Compound & Case & Functional & Remark & Result \\
\hline
clean Si-Co-Si trilayer-terminated CoSi$_{2}$(111) & Sn atom (bonded to 4 N, and to Co and Si of the surface) of intact adsorbed Sn(NMe2)4, adsorption density 0.91 nm⁻² & r²SCAN ΔSCF on r²SCAN+rVV10 geometries & its lab check passed, but had no case like this; partly dissociated, with a bond stretched by over 18%; its calibration, in a metal, may not carry over; at best metastable, as a reacted form is lower & binding energy E$_{b}$ of the tin 3d5/2 level with respect to the Fermi energy after calibration to one experimental line 486.16 eV \\
silanol-terminated SiO$_{2}$ (α-cristobalite, (101) face) with 4.9 single ≡Si–OH sites per nm² & Sn atom (in C4H14N3Sn; bonded to 3 N, and to O of the surface) of the adsorbed product of the step O-Sn(NMe2)3* + NH3 → O-Sn(NH2)(NMe2)2* + HNMe2 (earlier: Sn(NMe2)4 binds at O-H and loses NMe2 as HNMe2), adsorption density 0.61 nm⁻² & r²SCAN ΔSCF on r²SCAN+rVV10 geometries & its lab check passed, but had no case like this; its calibration, in a metal, may not carry over; the product may have lower forms & Sn 3d5/2 XPS binding energy referred to the vacuum level of the surface before adsorption and calibrated to a single measured peak 492.72 eV \\